formula; symmetry; functional; bulk modulus B0 [GPa]
tetragonal In2Au2Sr; I4/mmm; r2SCAN; 68